Simulation summary

hybrid DFT (HSE06) run on Si dangling bond back-bonded to three O atoms near the interface of SiO2 on the polar (0001) and (000-1) faces of 4H-SiC, 4.6 Å into the amorphous SiO2 from interface 1, the Si face, (0001), of 4H-SiC against SiO2, total charge 0, reaction: Si-H + HCl → Si-Cl + H2 (remark: one path at one site in one model; an end point may not be fully relaxed; not checked against measurements) finished: IS energy vs. isolated neutral passivated site + HCl(g) = 0.42 eV, transition state (TS) energy with the non-interacting neutral passivated defect and HCl gas molecule as the reference = 2.05 eV, reaction energy ΔEr with non-interacting reactants and non-interacting products = -0.38 eV